DFT results

We ran DFT-r2SCAN on a Zn atom (bonded to 3 O and 1 H; to 3 O without the defect; 1.70 Å from the defect) at interstitial H (charge -1; as H on metal; nearest metals Zn at 1.6 Å, Zn at 1.7 Å, Zn at 2.7 Å, Zn at 2.8 Å and In at 2.8 Å) in amorphous InZnO_x (In/Zn = 1/5) (remark: such values missed their lab check; a learned potential made the glass; usually not the lowest form at this charge; the sign means little, as η is near 1) and found that its ⁶⁷Zn C_Q is -17.7 MHz and its quadrupolar asymmetry is 0.94.
We ran r2SCAN+rVV10 on the reaction N-H* + Ru(tmm)(CO)3 → N-Ru(CO)3(tmm·H)* (Ru(tmm)(CO)3 = tricarbonyl(trimethylenemethane)ruthenium) at a full inhibitor layer of trichloro(propyl)silane (bound by Si(nPr)Cl3 + H* → SiC3H7Cl2* + HCl; 2.6 per nm²), less one molecule per cell, on amorphous Si3N4 with 4.3 NH2 and 4.3 NH per nm² (1.16 nm² cell) (remark: not checked against measurements; from a constrained structure, not a true saddle; its edge-sharing tetrahedra may be unusually reactive; one patch of a glass that a learned potential made; the slab has a lower form; the true top may be higher) and found that its ETS relative to the separated reactants is 1.06 eV, its energy barrier with respect to the adsorbed state is 1.58 eV and its ETS(inhibited) − ETS(uninhibited), each at its best site is 0.68 eV.